Computed values

[r2SCAN] Sc2RuInC (P4/mmm): number of 5p electrons per indium atom in filled states = 2.5, barycentre of the filled part of the In 5p band referenced to the Fermi energy = -2.58 eV, number of 2p electrons per carbon atom in filled states = 3.3, barycentre of the filled part of the C 2p band referenced to the Fermi energy = -4.09 eV
[r2SCAN] Ru4Ir3 (P63/m): volume-normalized absorption cross section of a small nanosphere in water (400–700 nm) = 6.0 μm²/μm³, volume-normalized absorption cross section of a small nanosphere in water (700–1350 nm) = 3.0 μm²/μm³
[r2SCAN] YbTaH7 (P21/m): average Bader charge of Yb = 1.65 e, average Bader charge of Ta = 1.99 e, average Bader charge of H = -0.52 e
[r2SCAN] VPd2 (Immm): C11 = 302 GPa, C12 = 132 GPa, C13 = 76.9 GPa, C22 = 255 GPa, C23 = 170 GPa, C33 = 296 GPa
[r2SCAN] Zr2Ta4Al3C3 (C2/c): C46 = 0.0 GPa
[r2SCAN+U] AlCr2VO6 (R3): mean atomic volume = 10 Å³/atom
[r2SCAN] Na2Sn(PO4)2 (P-3): main component Vzz of the EFG tensor at P = -3.15 ×10²¹ V/m², asymmetry parameter of the electric field gradient at P = 0.00
[r2SCAN] NbAlB4 (P6/mmm): ⟨V_Bader⟩(Nb) = 11.9 Å³, ⟨V_Bader⟩(Al) = 4.2 Å³, ⟨V_Bader⟩(B) = 9.3 Å³
[r2SCAN+rVV10] C26H30Co2N16O6 (P-1): electron band mass = 15.00 m0
[r2SCAN] V2WMo (F-43m): average Bader charge of V = 0.63 e, average Bader charge of W = -0.81 e, average Bader charge of Mo = -0.46 e
[r2SCAN+rVV10] ZrGeF6 (Cmme): average Bader charge of Zr = 2.91 e, average Bader charge of Ge = 1.61 e, average Bader charge of F = -0.75 e
[r2SCAN+rVV10] BiMnSe2Br (Pnma): magnitude of e²qQ/h at the Mn site = 19.4 MHz, highest pure quadrupole resonance frequency of manganese = 5.63 MHz, main component Vzz of the EFG tensor at Br = -13.6 ×10²¹ V/m², asymmetry parameter of the electric field gradient at Br = 0.36, magnitude of e²qQ/h at the Br site = 101 MHz, highest pure quadrupole resonance frequency of bromine = 51.8 MHz
[r2SCAN + SOC] C20H22AuF6N2O6Sb (P-1): spin splitting ΔEVB = 0.00 meV, VB spin-splitting coefficient α = 0.00 eV Å, spin-splitting energy ΔE (CB) = 0.00 meV, spin-splitting strength α in the conduction band = 0.00 eV Å
[r2SCAN + SOC] CdSnSbP (Cc): r2SCAN band gap with spin-orbit coupling = 0.24 eV
[r2SCAN+rVV10] C17H14O2 (Cc): electron effective mass in a direction tilted 6 degrees from the c axis = 4.7 m0, me* at 6° from the (100) plane normal = 9.6 m0, effective electron mass in the b direction = 10 m0
[r2SCAN shifted to the HSE06 gap] CaSc2TiO6 (R3): long-wavelength refractive index = 2.03, electronic part of the relative permittivity (εel) = 4.14, n(589 nm) = 2.08, birefringence Δn at long wavelengths = 0.059, birefringence at 589 nm = 0.064, constringence = 32
[r2SCAN + SOC] TiVMnCo (F-43m): Ti orbital magnetic moment (spin quantization axis along a) = -0.005 μ_B, Mn orbital magnetic moment (spin quantization axis along a) = 0.005 μ_B, Co orbital magnetic moment (spin quantization axis along a) = 0.036 μ_B
[r2SCAN] scheelite-type lithium scandium tetrafluoride: number of 3d electrons per scandium atom in filled states = 1.0, Sc 3d-band center vs. VBM (occupied states) = -2.29 eV, number of 2p electrons per fluorine atom in filled states = 5.6, F 2p-band center vs. VBM (occupied states) = -1.49 eV
[r2SCAN] Y2CuO4 (Cmce): density-of-states mass of conduction electrons = 3.8 m0, Nc at 300 K = 1.8e+20 cm^-3, energy difference from the first conduction band to the next with the same spin = 4.10 eV, hole effective mass = 0.72 m0, m*_DOS,h = 2.9 m0, effective density of states in the valence band at 300 K = 1.2e+20 cm^-3
[r2SCAN+rVV10] ZnSn4Sb5 (R3m): colour parameter L* = 69, CIE a* = 0.00, color parameter b* = -7, C*ab = 7
[r2SCAN shifted to the HSE06 gap] marcasite lithium superoxide (Pnnm): long-wavelength refractive index = 1.82, electronic part of the relative permittivity (εel) = 3.32, n(589 nm) = 2.01, birefringence Δn at long wavelengths = 0.261, birefringence at 589 nm = 0.365, photon energy hν at the 1 per micron onset of direct absorption = 2.47 eV
[r2SCAN+rVV10] C9H15NOS (P-1): electron band mass = 2.30 m0
[r2SCAN+U] K2BaPuF8 (I-4m2): mean atomic volume = 17 Å³/atom
[r2SCAN] Hf3Zr3MnSb2 (P-62m), 121Sb Mössbauer spectrum: chemical isomer shift of antimony with respect to InSb = 2.25 mm/s, Sb Mössbauer quadrupole coupling constant e²qQ = -0.22 mm/s, main component Vzz of the EFG tensor at Sb = 0.49 ×10²¹ V/m², asymmetry parameter of the electric field gradient at Sb = 0.20